First-principles data

WC gives Al₃Ag(111) surface [Pm3̄m] (14.1 Å film) (remark: doubtful: it includes the strain energy of another functional's geometry) a surface energy σ of 0.79 J/m^2.